Calculated properties

Crystal	System	Theory	Remark	Binding energy E_b of the ruthenium 3d5/2 level with respect to the Fermi energy after calibration to one experimental line [eV]	Ru 3d5/2 relative binding energy (substrate line set to zero) [eV]	Ru 3d5/2 CLS in the initial-state approximation, relative to the substrate peak [eV]	Final-state term of ΔE_B(Ru 3d5/2) relative to the substrate peak [eV]
bare Ru(0001)	surface Ru atom (bonded to 9 Ru, and to Al of the adsorbate; level with the adsorbate-free surface's top heavy atom; one of 2 alike) beside reacted AlHMe2 (split into CH4Al (on Ru) and CH3 (on Ru)), coverage 0.99 per nm²	r2SCAN ΔSCF on r2SCAN+rVV10 geometries	its lab check passed, but had no case like this; other products may be lower	279.55	-0.44	-0.40	-0.04